Computed values

slab of Si(111) whose top-layer atoms are each capped with one H, etch step (*Si)GeH2F + HF(g) + H2O(g) → *SiH + GeH2F2(g) + H2O(g) (HF breaking the last Ge-Si back bond, with H2O as the proton's relay), in-plane cell area of 1.15 nm² by transition-state theory on HSE06-D3(BJ)//r²SCAN+rVV10 (remark: r2SCAN+rVV10 missed its lab check on barriers) → log₁₀ of the surface reaction rate constant k (s⁻¹) from the adsorbed state at 25 °C -24.2, log₁₀ of the surface reaction rate constant k (s⁻¹) from the adsorbed state at 250 °C -9.4, log₁₀ of the surface reaction rate constant k (s⁻¹) from the adsorbed state at 600 °C -1.5
a-SiO2 with F at an areal density of 4.1 × 10¹⁴ cm⁻², etch step (*O)2SiF2 + HF(g) + H2O(g) → (*O)SiF3 + *OH + H2O(g) (HF breaking the Si-O back bond, with H2O as the proton's relay), Si site with initial bond lengths Si-F 1.56, 1.58 Å and Si-O 1.60, 1.61 Å, breaking the 1.61 Å bond, 1.45 nm² cell by transition-state theory on HSE06-D3(BJ)//r²SCAN+rVV10 with a CCSD(T) cluster correction (remark: r2SCAN+rVV10 missed its lab check on barriers; one patch of a glass that a learned potential made; one site of one small amorphous model; the products lie above the transition state; the surface is metastable, as it has a lower form) → log₁₀ of the surface reaction rate constant k (s⁻¹) from the adsorbed state at 25 °C 3.5, log₁₀ of the surface reaction rate constant k (s⁻¹) from the adsorbed state at 250 °C 6.5, log₁₀ of the surface reaction rate constant k (s⁻¹) from the adsorbed state at 600 °C 8.0
clean Ge(001)-(2×1) apart from the reaction site, reaction Cl* + H* → HCl(g) (recombinative desorption) at the two atoms of one dimer (Ge-Cl and Si-H), surface supercell of 2.56 nm² by transition-state theory on rev-vdW-DF2//r²SCAN+rVV10 (remark: r2SCAN+rVV10 missed its lab check on barriers; the products lie above the transition state; the saddle may be that of another motion) → log10 of the rate constant in s⁻¹ at 300 °C -1.8, log10 of the rate constant in s⁻¹ at 400 °C 0.7, log10 of the rate constant in s⁻¹ at 500 °C 2.5